DFT results

compound; theory; remark; calculated energy gap of the insulator [eV]
amorphous MgN₀.₁₈O₀.₇₃ on top of 1L WSe₂; dielectric-dependent PBE0; "a learned potential made the glass; this method failed its lab check"; 3.818
amorphous Si₀.₄Zr₀.₆O₂ on top of InGaAs₂; dielectric-dependent PBE0; "a learned potential made the glass; this method failed its lab check"; 6.727